First-principles data

According to DFT-HSE06, a film with its surfaces parallel to the (100) planes of Zr$_4$PtCu (about 10 Å thick) has a calculated band gap of 0.00 eV.
According to DFT (LDA), a neutral Se-on-Sn antisite (site 4 of 4) in Sn4S6SeTe [P3m1] (36-atom cell) has a density of states within about 0.4 eV of the Fermi level of 0.184 states/eV per atom.
According to DFT-r2SCAN, the (11$\bar{2}$0) surface of rhombohedral In$_2$Ga$_3$AsSb$_4$ [No. 160] (8.8 Å film) has a surface energy of 0.49 J/m2.
At the DFT-HSE06 level, orthorhombic TiCu$_2$Ag$_6$ [No. 71] (remark: doubtful: the run may have ended in a false, metastable or unconverged electronic or spin state) shows a net magnetic moment of 0.23 μB/atom.
According to DFT-HSE06, the (11-20) surface of KRhF6 [R-3] (7.5 Å film) has a net magnetic moment of 0.25 μB/atom.
According to DFT (LDA), the point defect S$_\text{Te}$ in rhombohedral NiTe [No. 160] (1 in 15) has a density of states within about 0.4 eV of the Fermi level of 0.582 states/eV per atom.
According to r²SCAN+D3(BJ)-ATM, the (010) surface of monoclinic CaP$_4$ [No. 14] (12.9 Å film) has an electron affinity of 3.64 eV.
At the DFT-r2SCAN level, the (100) surface of orthorhombic KAuO$_2$ [No. 63] (10.8 Å film) shows an ionization energy of 3.99 eV.
According to HSE12, tetragonal Zr$_2$PtPdCu$_2$In$_2$ [No. 115] has a density of states within about 0.4 eV of the Fermi level of 0.270 states/eV per atom.
At the DFT-PBEsol level, tetragonal HfCu$_2$ [No. 139] shows a formation energy of -0.14 eV/atom.
According to DFT-HSE06, the (10$\bar{1}$0) surface of rhombohedral Sc$_2$Rh$_4$ZnSn [No. 166] (6.4 Å film) has a density of states within about 0.2 eV of the Fermi level of 0.347 states/eV per atom.
At the DFT-PBEsol level, the (100) surface of tetragonal Co$_3$Pd [No. 139] (7.2 Å film) shows a net magnetic moment of 1.46 μB/atom.
At the PET-MAD-S 1.6 (machine-learned potential) level, monoclinic Cd$_4$Zn$_2$Se$_5$Te [No. 8] shows a formation energy of -0.75 eV/atom.
According to DFT-PBEsol, the (111) surface of cubic VCr [No. 227] (13.3 Å film) has a calculated band gap of 0.00 eV.
At the HISS level, the neutral point defect Pd$_\text{Zr}$ in orthorhombic ZrPdSb [No. 62] (24-atom cell) shows a density of states within about 0.4 eV of the Fermi level of 0.322 states/eV per atom.
According to r²SCAN+D3(BJ), the (110) surface of Zr4NbPd3 [P4/mmm] (7.2 Å film) has a density of states within about 0.2 eV of the Fermi level of 1.275 states/eV per atom.